* the gas-phase reaction Li(MeCp) → Li + MeCp: CCSD(T)//PBE0-D3(BJ) (remark: not checked against measurements) bond dissociation enthalpy at 298 K 345.2 kJ/mol
* gas-phase electron-impact dissociative ionization e + GaCl(OH<sub>2</sub>) → GaCl⁺ + H<sub>2</sub>O + 2e: r²SCAN-D4//ωB97X-D3(BJ) (remark: not checked against measurements) thermochemical threshold energy at 0 K 10.15 eV
* epitaxial Ag strained to the in-plane lattice of Au(111): r²SCAN+rVV10 biaxial misfit strain (positive if stretched) (against its own fcc (111)) 0.6 %
* the gas-phase dissociative electron attachment e⁻ + SiH2(NMe3) → SiH(NMe3)⁻ (as loosely held pieces) + H: B2GP-PLYP-D3(BJ)//ωB97X-D3(BJ) (remark: not checked against measurements; a ground state's spin is unsure) thermochemical threshold energy at 0 K 3.26 eV
* overlayer of CH<sub>3</sub>CH(CH<sub>2</sub>)CH<sub>3</sub> on Al-terminated RuAl(100), in-plane cell area 1.07 nm²: rev-vdW-DF2 (remark: not checked against measurements; at best metastable in rev-vdW-DF2; a forced packing, past saturation) mean formation energy per adsorbate (7.4 per nm², against CH4(g) and H2(g)) 3.89 eV
* non-crystalline InGaZnO<sub>4</sub>, In atom (with a share of the trapped electrons; neighbours O at 2.13, 2.26, 2.32, 2.33 and 2.60 Å; nearest metal In at 2.93 Å; 2.01 Å from the defect) at an O vacancy holding one H (charge -1; as H on metal; the missing O was bonded to 2 In, 1 Ga and 1 Zn; nearest metals In at 1.6 Å, In at 2.0 Å, Zn at 2.2 Å, Ga at 3.3 Å and Ga at 3.4 Å): HSE06 ΔSCF on r²SCAN geometries (remark: not checked against measurements; a learned potential made the glass; metals trap two of the electrons, and in HSE06 such forms are almost never as stable as charge +1; without the cell's charged background, about 0.2 eV higher per unit of positive charge) core-level In 3d binding-energy shift (relative to its element's mean in the defect-free film) -0.65 eV
* ionizing collision of an electron with a free CH<sub>2</sub>Cl<sub>2</sub> molecule producing CH<sub>2</sub>Cl + Cl⁺ + 2e: B2GP-PLYP-D3(BJ)//ωB97X-D3(BJ) (remark: this method's mean absolute error is over its lab check's limit) thermochemical threshold energy at 0 K 16.13 eV
* interstitial N at the Σ3 (111)[1-10] symmetric tilt grain boundary in CsCl-type RhAl, one solute atom per 0.61 nm²: DFT-r2SCAN (remark: not checked against measurements) segregation energy from an interstitial site in bulk RhAl (negative if bound) (most stable site) -1.28 eV
* the aqueous cleavage of the Ge-Si bond of GeH(OH)2-SiH3 (a cluster model of SiGe) by OH⁻, 3 further explicit waters, etchant at 1 mol/L, associative path: PBE0-D3(BJ)/SMD//B3LYP-D4 (remark: this method missed its lab check) Gibbs energy of the product complex relative to the separated reactants (25 °C) -10.7 kJ/mol
* Hf(HBr)(NH)Br/HfN(100) with mixed Hf/N termination: rev-vdW-DF2 (remark: the program warned about an electronic state) Hf-N bond length within the adsorbate 1.99 Å, N-H bond length within the adsorbate 1.02 Å
* gaseous GaMe2(NHMe), name: dimethyl(methylamido)gallium: CCSD(T)//ωB97X-D3(BJ) (remark: not checked against measurements; the ion is at best metastable) adiabatic electron affinity -0.27 eV, anion vertical detachment energy 0.51 eV
* bare Mo(110), ordered monolayer of the alcohol C18H38O (R-OH → RO* + ½ H2, R = octadecyl), 4.09 molecules per nm², 2 per cell: r²SCAN+rVV10 on rev-vdW-DF2 geometries (remark: not checked against measurements) reaction energy per molecule (from the uncoated surface and the gas, negative if favourable) -3.26 eV, work function of the uncoated surface 4.77 eV
* aqueous-phase scission of the germanium–oxygen bond in Ge(OH)<sub>2</sub>F-OGe(OH)<sub>3</sub> (a molecular model for GeO<sub>2</sub>) by the HF<sub>2</sub>⁻ ion, with 3 extra explicit water molecules and 1 M etchant, via an associative route: ωB97M-V/C-PCM//B3LYP-D4 (remark: this method missed its lab check) Gibbs energy of the fourth transition state relative to the separated reactants (Ge-O breaks, 25 °C) -19.5 kJ/mol, Gibbs energy of the product complex relative to the separated reactants (25 °C) -36.9 kJ/mol
* adsorbate-free (111) surface of CoSi<sub>2</sub> with Si/Co/Si as its top three atomic layers, C atom (bonded to 3 H and C; one of 2 alike) of intact adsorbed acetone, coverage 0.91 × 10¹⁴ cm⁻²: RPBE ΔSCF on r²SCAN+rVV10 geometries (remark: its lab check passed, but had no case like this; a bond of the surface opens) core-level C 1s binding energy (from the Fermi level, calibrated to one measured line) 284.24 eV
* vapor-phase elimination of atomic Cl from AlCl(OH) to give Al(OH): B2GP-PLYP-D3(BJ)//ωB97X-D3(BJ) (remark: not checked against measurements) bond dissociation energy at 0 K 2.99 eV
* AlN (aluminum nitride), Ag substituting for Al (AgAl), minimum-energy configuration at every charge state: DFT-HSE06 (remark: not checked against measurements) transition level above valence band (-1/-2) 2.46 eV, pressure coefficient of the transition level's height above the valence band (-1/-2) 11 meV/GPa, pressure coefficient of the transition level's depth below the conduction band (-1/-2) 33 meV/GPa
* H-covered Si(001)-2×1 with unrebonded SB steps, reaction Si2H6(g) + H* → Si2H5* + H2(g) (exchange with a surface group; the molecule's Si atom gives one of its own H atoms to the leaving group, and takes the surface's) at a surface Si atom at a step's edge, 4.73 nm² cell: r²SCAN+rVV10 zero-point correction to the activation barrier (from the adsorbed state) -0.11 eV, zero-point correction to the transition-state energy (relative to the separated reactants) -0.08 eV, zero-point correction to the adsorption energy before reaction 0.03 eV, zero-point correction to the reaction energy (from the separated reactants to the separated products) -0.10 eV
* AlN with 33.3% cation-site Sc doping in the layered-hexagonal (h-BN-type) phase, layers held planar, +2% biaxial strain relative to the wurtzite phase's (0001) plane, one Al<sub>32</sub>Sc<sub>16</sub>N<sub>48</sub> SQS cell: DFT-PBEsol (remark: not checked against measurements) energy relative to the wurtzite film 76.2 meV per formula unit
* P(OMe)3 adsorbed on hydroxylated α-Al2O3(0001), with 15.3 bridging OH per nm², 0.73 intact molecules per nm²: r²SCAN+rVV10 (remark: not checked against measurements) adsorption energy (negative if bound) -0.82 eV
* monoclinic ZrO<sub>2</sub>, F at an interstitial site (F<sub>i</sub>): DD-RSH-CAM (remark: a lower state may be missing; the guest may have taken a host atom's site; this method missed its lab check) transition level above valence band (+3/+1) 1.51 eV, transition level below conduction band (+3/+1) 4.78 eV, transition level above valence band (+1/-1) 2.61 eV, transition level below conduction band (+1/-1) 3.68 eV
* YTe2 in P4/nmm, r2SCAN structure: DFT-r2SCAN (remark: without dispersion, so weakly bound layers or chains may lie too far apart) mean Fermi velocity 13.7 ×10⁵ m/s
* WN (tungsten nitride) in Pm-3m, Ru substituting for N (RuN), chemical potentials bounded by the elemental phases or spontaneous vacancy formation, competing compounds not considered: RPBE on r²SCAN geometries (remark: not checked against measurements) solution energy (W-rich, Ru from bulk Ru) 1.92 eV, solution energy (N-rich, Ru from bulk Ru) 2.39 eV
* SiO<sub>2</sub>(101) surface (α-cristobalite) bearing 4.9 OH/nm² as single silanols, reaction O-H* + SiHCl3 → O-SiHCl2* + HCl (first ligand exchange), A = 1.63 nm² per surface cell: transition-state theory on r²SCAN+rVV10 (remark: this method missed its lab check on barriers) log10 of the rate constant of crossing the barrier in s⁻¹ (from the adsorbed state, 300 °C) 5.1, log10 of the rate constant of crossing the barrier in s⁻¹ (from the adsorbed state, 400 °C) 6.0
* h-BN in P63/mmc, C on N's site, at the measured lattice, charge 0, spin 1/2, about D3h symmetry, nucleus: N with 3 B at 1.44 to 1.45 Å, 4.35 Å from the atom with the most spin, mean of 3 alike: PBEsol on HSE06 geometries isotropic ¹⁴N hyperfine coupling a 0.28 MHz, axial ¹⁴N hyperfine coupling b (A∥ = a + 2b) 0.58 MHz, quadrupole coupling eQVzz/h of ¹⁴N -0.03 MHz, net spin on the atom (in its Voronoi cell) 0.011 electrons
* O-site N dopant in amorphous InGaZnO (In/Ga/Zn = 2/3/1), q = 0, bond distances in Å: N-Ga 1.87, N-Ga 1.90, N-In 2.18: DFT-r2SCAN (remark: a learned potential made the glass) Bader charge of that N -1.20 e
* intermetallic Rb<sub>2</sub>Hg<sub>7</sub> in P-3m1, geometry optimized at the r²SCAN level: DFT-PBEsol product ρλ of resistivity and mean free path (constant mean free path, along a) 27.7 ×10⁻¹⁶ Ω m², product ρλ of resistivity and mean free path (constant mean free path, along c) 26.7 ×10⁻¹⁶ Ω m², product ρλ of resistivity and mean free path (constant mean free path, from the conductivity's mean over directions) 27.4 ×10⁻¹⁶ Ω m²
* clean Si(001)-2×1, with its top layer of As, reaction Ga (adatom) + As (top layer) → Ga (top layer) + As (adatom) (incorporation of an adatom), 2.36 nm² cell: RPBE//r²SCAN+rVV10 (remark: not checked against measurements) incorporation energy (negative if favourable) 0.13 eV
* gas-phase ion-pair formation e⁻ + Ir(iPr-amd)(CO) → Ir(CO)⁻ + iPr-amd⁺ (rearranged) + e⁻, iPr-amd: N,N'-diisopropylacetamidinato: B2GP-PLYP-D3(BJ)//ωB97X-D3(BJ) (remark: not checked against measurements) thermochemical threshold energy at 0 K 7.86 eV
* gas-phase reaction PdCp(allyl) + H2O → Pd(allyl)(OH) + CpH: PBE0-D3(BJ) (remark: not checked against measurements; the saddle lies below the separated products; the barrier from the reactants' complex may be much higher) activation enthalpy at 298 K (one step, from separated reactants) 60.6 kJ/mol, activation entropy at 298 K and 1 bar (one step, from separated reactants) -153 J/(mol K)
* baddeleyite-type HfO<sub>2</sub>, N at an interstitial site (N<sub>i</sub>), M<sub>tot</sub> = 0 μ_B at q = -1, M<sub>tot</sub> = 1 μ_B at q = -2: HSE06 + one-dimensional multiphonon theory (remark: one charge is never the lowest (negative U); the carrier changes its orbital on the way; one vibration describes it poorly; the host also self-traps holes; other routes probably dominate; such values missed their lab check badly, and real capture can be far faster) direct multiphonon capture cross-section at 300 K (hole capture at charge -2) 3e-23 cm², direct multiphonon capture cross-section at 150 K (hole capture at charge -2) 6.6e-24 cm², direct multiphonon capture cross-section at 450 K (hole capture at charge -2) 1.4e-22 cm², direct multiphonon capture coefficient at 300 K (hole capture at charge -2) 2e-16 cm³/s, activation energy of the capture cross-section near 300 K (hole capture at charge -2) 0.09 eV
* hydrogenated amorphous silicon, with 10% H (modelled as H12Si108), reaction Si-Si + NH3 → Si-NH2 + H-Si of one molecule with one Si-Si bond, at one 2.33 Å bond picked as typical, with the attacked Si bonded to 4 Si, and the leaving Si to 4 Si at angles of 98°, 99° and 102° to the bond: r²SCAN+rVV10 (remark: this method missed its lab check on reaction energies; a learned potential made the glass; other bonds change too; some cells of the glass have a lower form) free energy of reaction (each gas at 1 bar, 25 °C) 1.89 eV, free energy of reaction (each gas at 1 bar, 400 °C) 2.54 eV, free energy of reaction (each gas at 1 bar, 900 °C) 3.35 eV
* InP (F-43m) at 6.25% Bi occupancy of the P site (1.2×10²¹ Bi atoms per cm³), periodic doping, neutral charge state, lattice vectors held at pristine r2SCAN+rVV10 values, SOC off: TASK on r²SCAN geometries (remark: not checked against measurements) mean energy of the Bi p level in the valence band (above the valence band edge) -0.77 eV, bottom of the Bi p level in the valence band (above the valence band edge) -1.04 eV, top of the Bi p level in the valence band (above the valence band edge) -0.62 eV, filling of the Bi p level in the valence band 100 %, share on Bi of the Bi p level in the valence band 30 %